Simulation summary

compound; theory; E − E_start [eV]
Si: the Si(001) surface with 1 Cl and 2 H added, structure 3ee39a; PBEsol; -1.12